{"formula": "antipolar orthorhombic (Pbca) ZrO2 with In on 12.5% of the cation sites and Ta on 12.5% of the cation sites", "case": "stress-free, one quasi-random Zr24In4Ta4O64 cell", "xc": "r2SCAN+rVV10", "mean Bader net atomic charge on indium [e]": 2.03, "mean Bader net atomic charge on zirconium [e]": 2.69, "mean Bader net atomic charge on tantalum [e]": 3.04, "mean Bader net atomic charge on oxygen [e]": -1.33}
{"formula": "t-phase ZrO2 (P42/nmc) with 6.25% In (cation-site basis) and 1.56% compensating O vacancies (O-site basis)", "case": "film constrained in plane to the (001) net of the polar phase, biaxially strained by -2%, own lowest-energy orientation, alloy modeled by one Zr30In2O63 SQS", "xc": "r2SCAN+rVV10", "mean Bader net atomic charge on indium [e]": 2.02, "mean Bader net atomic charge on zirconium [e]": 2.69, "mean Bader net atomic charge on oxygen [e]": -1.35}
{"formula": "amorphous InGaZnO4 of low density (5.53 g/cm³)", "xc": "r2SCAN meta-GGA", "remark": "a learned potential made the glass", "mean q_Bader(In) [e]": 1.94, "mean q_Bader(Ga) [e]": 1.94, "mean q_Bader(Zn) [e]": 1.31, "mean q_Bader(O) [e]": -1.30}
{"formula": "In-doped m-Hf0.5Zr0.5O2 (P21/c), 12.5 cat% In, with 3.12% compensating O vacancies", "case": "cell and ions relaxed to zero stress, single Hf14Zr14In4O62 SQS cell", "xc": "r2SCAN+rVV10", "mean Bader net atomic charge on indium [e]": 2.00, "mean Bader net atomic charge on hafnium [e]": 2.71, "mean Bader net atomic charge on zirconium [e]": 2.68, "mean Bader net atomic charge on oxygen [e]": -1.35}
{"formula": "polar orthorhombic (Pca21) HfO2 with In on 12.5% of the cation sites and Ta on 12.5% of the cation sites", "case": "stress-free, one quasi-random Hf24In4Ta4O64 cell", "xc": "r2SCAN+rVV10", "mean Bader net atomic charge on indium [e]": 2.03, "mean Bader net atomic charge on hafnium [e]": 2.73, "mean Bader net atomic charge on tantalum [e]": 3.04, "mean Bader net atomic charge on oxygen [e]": -1.34}